{"compound": "YAlO3", "space_group": "R-3c", "method": "r2SCAN", "static dielectric constant used in the polaron calculation": 42.9, "mean LO-phonon energy ELO [meV]": 65}